Crystal; Space group; Theory; ⟨d⟩ from the Sc site to its 6 NNs [Å]
LuScSi2O7; #5; r2SCAN; 2.122